We ran PBEsol on Ga3 Pt2 Y1 (space group P6/mmm) and found that its computed band gap is 0.00 eV.

When In4As3P (space group Pm-3m) is calculated with r2SCAN, the V/N is 22.4 A^3/atom.

When Hf1 Mn2 Nb1 (space group P4/mmm) is calculated with PBEsol, the lowest zone-center optical phonon frequency (negative if imaginary) is 100.3 cm⁻¹.

We ran PET-MAD-S 1.6+D3(BJ) (machine-learned potential) on La3CuSnSe7 (space group P63) and found that its lowest zone-center optical phonon frequency (negative if imaginary) is 26.62 cm⁻¹.